Computed values

## C15H11ClO2 in P-1
r2SCAN+rVV10 results
heat of formation: -0.12 eV atom⁻¹

## Ba2Pd6GeSb in C2/m, No. 12
r²SCAN results
heat of formation: -0.68 eV atom⁻¹

## Tl3Pu2ZrS6 in C2/m, No. 12
r2SCAN+rVV10 results
heat of formation: -1.45 eV atom⁻¹

## CeIn3Cl6 in P2_1/c, No. 14
r2SCAN+U results
heat of formation: -1.63 eV atom⁻¹

## Y2Ni3PdSi4 in P-4m2, No. 115
r²SCAN results
heat of formation: -0.89 eV atom⁻¹

## Co4Ni4Ir in I4/mmm, No. 139
r²SCAN results
heat of formation: 0.00 eV atom⁻¹

## La4Pt3Si in Pmm2, No. 25
r²SCAN results
heat of formation: -1.14 eV atom⁻¹

## SrThV2O8 in I-4m2, No. 119
r²SCAN results
heat of formation: -3.23 eV atom⁻¹

## SrMg14CoO16 in Pmmm, No. 47
r2SCAN+U results
heat of formation: -2.84 eV atom⁻¹

## KRe7O17(PO4)2 in Cm, No. 8
r²SCAN results
heat of formation: -1.91 eV atom⁻¹

## CeNF in R-3m, No. 166
r²SCAN results
heat of formation: -2.83 eV atom⁻¹

## YPt5Al in P4/mmm
r²SCAN results
heat of formation: -0.93 eV atom⁻¹

## LaCu12Be in Fm-3c, No. 226
r²SCAN results
heat of formation: -0.10 eV atom⁻¹

## K2YPuO4 in P2/m
r²SCAN results
heat of formation: -2.86 eV atom⁻¹

## Ba20PtRu11O48 in Pm, No. 6
r²SCAN results
heat of formation: -2.21 eV atom⁻¹

## Bi2Cr3O8 in P6_3mc, No. 186
r2SCAN+U results
heat of formation: -1.85 eV atom⁻¹